C18H14Cl2N2Zn [P-1] | r²SCAN+rVV10 | m*_DOS (electrons) 7.3 m_e | effective conduction band density of states (300 K) 4.9e+20 per cm³ | energy separation to the next conduction band 0.00 eV | effective hole mass 10 m_e | hole density-of-states effective mass 8.7 m_e | effective valence band density of states (300 K) 6.4e+20 per cm³
Sn2Ga4RhLa2 [I4/mmm] | r2SCAN | electronic density of states at the Fermi level N(EF) 0.42 per eV per atom
Na2Ag2TiS4 [I-42m] | HSE06 | calculated Eg 2.72 eV
Bi2Rh3S2 [I213] | r2SCAN | calculated band gap with SOC 0.00 eV
Na3Y3(BO3)4 [P63mc] | r²SCAN + SOC | magnitude of the valence-band spin splitting 0.00 meV | conduction-band spin splitting 0.00 meV
Ag2NiMg4 [R-3m] | r2SCAN | Ni 3d orbital occupancy per atom 9.1 | normalized first moment of the occupied Ni 3d projected density of states about EF -1.34 eV | Ag 4d orbital occupancy per atom 9.9 | normalized first moment of the occupied Ag 4d projected density of states about EF -5.48 eV
Pd8Y [I4/mmm] | r2SCAN | calculated Eg 0.00 eV
Co2Si(P2O7)2 [C2/c] | r²SCAN+U | Co 3d orbital occupancy per atom 7.2 | Co 3d-band center vs. VBM (occupied states) -2.26 eV | Si 3p orbital occupancy per atom 0.9 | Si 3p-band center vs. VBM (occupied states) -7.64 eV | P 3p orbital occupancy per atom 1.1 | P 3p-band center vs. VBM (occupied states) -6.59 eV
C10H10Cl4N6Zn [Cmc21] | r²SCAN+rVV10 | electron effective mass along a 33 m_e
ZnHf2N [R-3m] | r2SCAN | shear modulus μ 94.7 GPa | Young's modulus 236 GPa | Poisson's coefficient ν 0.24 | ρ_calc 11.8 g/cm3 | bulk modulus (K) 154 GPa | universal anisotropy index (5G_V/GR + KV/KR − 6) 0.97
C4H6ClNO6S2 [P212121] | r²SCAN+rVV10 | average atomic basin volume of carbon from Bader analysis 8.0 Å³ | average atomic basin volume of hydrogen from Bader analysis 5.7 Å³ | average atomic basin volume of oxygen from Bader analysis 17.8 Å³ | average atomic basin volume of nitrogen from Bader analysis 11.5 Å³ | average atomic basin volume of sulfur from Bader analysis 5.9 Å³ | average atomic basin volume of chlorine from Bader analysis 29.8 Å³
AuAg5Mg6 [Cmmm] | r2SCAN | bandwidth of hyperbolic dispersion 0.00 eV | absorptive part ε2 of the interband dielectric function averaged from 800 to 2500 nm 17